Relaxed structures from a DFT study of Ca on Al's site next to Mg on Al's site in AlN (P63mc)

They can include metastable forms, forms that only their symmetry keeps from distorting, and reference structures, such as a clean host or a free molecule. Many lattices were held, and may come from another functional. Learned potentials proposed many of the starting structures, and made any amorphous part.

A supercell with the defect (78 Al, 1 Ca, 1 Mg and 80 N atoms, charge +1, net moment 3 μB), relaxed in HSE06:
160
Lattice="-12.4285 0 0 6.2142 -5.3817 9.9579 -1.5536 13.4542 0" pbc="T T T"
Al -7.754 4.496 0.001
Al -9.312 7.162 0.003
N -1.893 -0.694 1.767
N -1.553 9.458 1.761
N -7.721 -0.887 1.891
N -4.687 -0.882 1.886
N -10.581 -0.723 1.919
N -9.284 1.843 1.899
N -6.213 1.802 1.898
N -3.134 1.829 1.886
N -0.002 1.796 1.903
N -10.867 4.476 1.904
N -7.753 4.504 1.906
N -4.674 4.484 1.899
N -1.558 4.481 1.897
N -3.127 7.125 1.89
N 0.015 7.129 1.889
N -9.316 7.169 1.909
N -6.212 7.182 1.904
N -10.874 9.862 1.905
N -7.762 9.868 1.904
N -4.646 9.875 1.893
Ca -1.586 11.634 2.229
Al -7.758 0.905 2.484
Al -4.672 0.912 2.488
Al -10.83 1.024 2.528
Al -1.585 1.027 2.526
Al -9.296 3.618 2.496
Al -6.219 3.587 2.494
Al -3.121 3.616 2.489
Al -0.001 3.607 2.487
Al -10.851 6.255 2.496
Al -7.758 6.285 2.504
Al -4.69 6.257 2.502
Al -1.555 6.262 2.488
Al -3.195 8.868 2.522
Al 0.094 8.875 2.522
Al -9.304 8.956 2.493
Al -6.224 8.96 2.496
Al -10.752 11.639 2.53
Al -4.778 11.636 2.528
Al -7.764 11.658 2.495
N -9.307 -1.798 4.406
N -6.206 -1.789 4.387
N -3.105 -1.791 4.391
N -7.766 0.895 4.385
N -4.657 0.897 4.385
N -1.555 0.904 4.394
N 1.552 0.914 4.406
N -9.315 3.595 4.398
N -6.217 3.587 4.396
N -3.107 3.588 4.383
N -0.004 3.59 4.384
N -7.762 6.285 4.411
N -4.668 6.283 4.401
N -1.556 6.278 4.381
N 1.555 6.281 4.395
N -9.32 8.969 4.392
N -6.207 8.969 4.396
N -3.106 8.97 4.385
N 0.001 8.968 4.389
N 0.002 -1.792 4.488
Al -7.756 -0.891 4.993
Al -4.661 -0.889 4.994
Al -1.545 -0.894 5.008
Al 1.554 -0.894 4.995
Al -9.31 1.796 4.983
Al -6.214 1.79 4.974
Al -3.115 1.8 4.991
Al -0.002 1.803 4.996
Al -7.764 4.488 4.992
Al -4.659 4.481 4.976
Al -1.557 4.484 4.98
Al 1.55 4.481 4.971
Al -9.319 7.176 4.99
Al -6.215 7.178 5.019
Al -3.105 7.169 4.986
Al -0.007 7.169 4.982
Al -7.764 9.873 4.975
Al -4.656 9.869 4.993
Al -1.552 9.873 5.007
Al 1.556 9.866 4.991
N -6.218 -3.573 6.859
N -3.092 -3.577 6.872
N -0.002 -3.599 6.896
N 3.097 -3.583 6.878
N -7.765 -0.896 6.883
N -4.658 -0.899 6.884
N -1.561 -0.885 6.895
N 1.562 -0.891 6.89
N -6.211 1.779 6.871
N -3.106 1.792 6.881
N -0.003 1.795 6.885
N 3.106 1.781 6.872
N -7.77 4.475 6.904
N -4.652 4.471 6.861
N -1.557 4.484 6.877
N 1.541 4.478 6.864
N -9.33 7.178 6.9
N -6.221 7.175 6.941
N -3.1 7.181 6.867
N -0.011 7.18 6.867
Al -6.193 3.571 7.437
Al 3.083 3.568 7.436
Al 1.526 6.269 7.435
Al 3.107 8.995 7.44
Al -6.213 -1.787 7.475
Al -3.102 -1.787 7.482
Al 0 -1.792 7.455
Al 3.107 -1.786 7.47
Al -7.767 0.895 7.466
Al -4.655 0.893 7.471
Al -1.555 0.9 7.481
Al 1.549 0.894 7.469
Al -3.104 3.583 7.474
Al -0.009 3.586 7.47
Al -7.789 6.267 7.498
Al -4.63 6.258 7.47
Al -1.558 6.278 7.467
Al -6.211 9.012 7.472
Al -3.109 8.967 7.479
Al -0.004 8.969 7.472
N 4.655 -4.447 9.335
N -4.658 -4.319 9.327
N 3.058 3.538 9.33
N -6.189 3.562 9.334
N -4.53 6.198 9.325
N 1.497 6.265 9.327
N -1.555 -4.485 9.376
N 1.555 -4.481 9.37
N -6.227 -1.763 9.373
N -3.088 -1.762 9.374
N -0.001 -1.795 9.363
N 3.102 -1.782 9.368
N -4.652 0.892 9.369
N -1.546 0.901 9.376
N 1.538 0.886 9.367
N 4.656 0.903 9.368
N -3.091 3.56 9.375
N -0.004 3.586 9.371
N 4.527 6.201 9.443
N -1.538 6.274 9.361
Al 4.638 4.386 9.793
Mg -6.177 7.203 9.787
Al 3.017 7.208 9.798
Al -6.21 -3.557 9.941
Al -3.1 -3.554 9.949
Al 3.097 -3.569 9.94
Al -6.204 1.774 9.939
Al 3.087 1.763 9.942
Al -4.636 4.472 9.939
Al 1.543 4.481 9.93
Al -3.089 7.165 9.942
Al -0.02 7.181 9.94
Al -0.005 -3.583 9.952
Al -4.654 -0.899 9.954
Al 1.542 -0.901 9.951
Al 4.653 -0.889 9.953
Al -0.002 1.795 9.957
Al -1.555 4.484 9.95

A supercell with the defect (78 Al, 1 Ca, 1 Mg and 80 N atoms, charge +1, net moment 1 μB), relaxed in HSE06:
160
Lattice="-12.4285 0 0 6.2142 -5.3817 9.9579 -1.5536 13.4542 0" pbc="T T T"
Al -7.754 4.496 -0.001
Al -9.313 7.162 0.002
N -1.891 -0.699 1.767
N -1.555 9.464 1.762
N -7.722 -0.887 1.89
N -4.686 -0.882 1.885
N -10.572 -0.719 1.912
N -9.284 1.843 1.898
N -6.213 1.802 1.897
N -3.133 1.827 1.885
N -0.002 1.795 1.902
N -10.868 4.477 1.904
N -7.753 4.504 1.906
N -4.674 4.484 1.899
N -1.558 4.481 1.896
N -3.127 7.126 1.89
N 0.014 7.131 1.888
N -9.316 7.17 1.909
N -6.212 7.182 1.903
N -10.874 9.863 1.904
N -7.763 9.868 1.903
N -4.648 9.874 1.893
Ca -1.572 11.644 2.233
Al -7.758 0.906 2.484
Al -4.672 0.912 2.488
Al -10.83 1.026 2.529
Al -1.585 1.025 2.526
Al -9.296 3.619 2.495
Al -6.219 3.587 2.493
Al -3.121 3.616 2.489
Al -0.001 3.606 2.487
Al -10.852 6.256 2.496
Al -7.759 6.285 2.503
Al -4.689 6.257 2.501
Al -1.555 6.262 2.487
Al -3.195 8.87 2.522
Al 0.093 8.877 2.523
Al -9.305 8.956 2.492
Al -6.224 8.96 2.496
Al -10.751 11.638 2.531
Al -4.776 11.634 2.528
Al -7.764 11.658 2.495
N -9.307 -1.799 4.407
N -6.206 -1.789 4.386
N -3.105 -1.791 4.391
N -7.766 0.895 4.384
N -4.657 0.897 4.385
N -1.555 0.903 4.393
N 1.552 0.914 4.405
N -9.316 3.595 4.398
N -6.217 3.587 4.395
N -3.107 3.588 4.382
N -0.004 3.589 4.383
N -7.762 6.285 4.41
N -4.667 6.283 4.4
N -1.555 6.278 4.38
N 1.555 6.281 4.394
N -9.321 8.969 4.392
N -6.207 8.969 4.396
N -3.106 8.97 4.384
N 0 8.969 4.389
N 0.002 -1.792 4.487
Al -7.757 -0.891 4.993
Al -4.661 -0.889 4.994
Al -1.544 -0.895 5.008
Al 1.553 -0.895 4.996
Al -9.31 1.796 4.983
Al -6.214 1.79 4.974
Al -3.115 1.799 4.991
Al -0.002 1.802 4.996
Al -7.764 4.489 4.991
Al -4.66 4.481 4.974
Al -1.557 4.484 4.979
Al 1.549 4.481 4.971
Al -9.319 7.176 4.989
Al -6.215 7.178 5.017
Al -3.104 7.17 4.985
Al -0.007 7.169 4.981
Al -7.765 9.873 4.974
Al -4.656 9.869 4.993
Al -1.553 9.874 5.007
Al 1.555 9.866 4.991
N -6.219 -3.573 6.858
N -3.092 -3.577 6.871
N -0.001 -3.599 6.896
N 3.097 -3.583 6.878
N -7.766 -0.896 6.883
N -4.658 -0.899 6.883
N -1.561 -0.885 6.895
N 1.562 -0.891 6.891
N -6.211 1.779 6.87
N -3.106 1.792 6.881
N -0.003 1.795 6.885
N 3.106 1.781 6.872
N -7.77 4.476 6.903
N -4.652 4.471 6.859
N -1.557 4.484 6.877
N 1.541 4.478 6.864
N -9.33 7.178 6.899
N -6.22 7.175 6.94
N -3.1 7.181 6.866
N -0.011 7.18 6.867
Al -6.193 3.571 7.437
Al 3.083 3.568 7.436
Al 1.526 6.269 7.434
Al 3.107 8.995 7.44
Al -6.213 -1.787 7.475
Al -3.102 -1.787 7.482
Al 0 -1.792 7.454
Al 3.107 -1.786 7.47
Al -7.767 0.895 7.466
Al -4.655 0.893 7.471
Al -1.555 0.9 7.481
Al 1.549 0.894 7.469
Al -3.104 3.583 7.474
Al -0.009 3.586 7.47
Al -7.789 6.267 7.497
Al -4.629 6.258 7.468
Al -1.558 6.278 7.466
Al -6.212 9.013 7.47
Al -3.109 8.967 7.478
Al -0.004 8.969 7.471
N 4.655 -4.448 9.335
N -4.658 -4.318 9.324
N 3.058 3.539 9.33
N -6.189 3.563 9.334
N -4.529 6.198 9.322
N 1.498 6.265 9.327
N -1.555 -4.485 9.375
N 1.555 -4.482 9.37
N -6.227 -1.762 9.373
N -3.088 -1.761 9.374
N -0.001 -1.795 9.362
N 3.102 -1.781 9.368
N -4.652 0.892 9.369
N -1.546 0.902 9.375
N 1.539 0.887 9.367
N 4.656 0.904 9.368
N -3.091 3.56 9.375
N -0.004 3.586 9.37
N 4.53 6.203 9.443
N -1.538 6.274 9.36
Al 4.638 4.388 9.794
Mg -6.174 7.205 9.784
Al 3.018 7.207 9.799
Al -6.209 -3.557 9.94
Al -3.1 -3.554 9.947
Al 3.097 -3.569 9.939
Al -6.205 1.775 9.939
Al 3.087 1.764 9.941
Al -4.636 4.472 9.938
Al -1.556 4.484 9.95
Al 1.542 4.481 9.93
Al -3.09 7.164 9.94
Al -0.02 7.181 9.939
Al -0.005 -3.583 9.951
Al -4.654 -0.899 9.954
Al 1.542 -0.901 9.95
Al 4.653 -0.888 9.953
Al -0.002 1.795 9.956
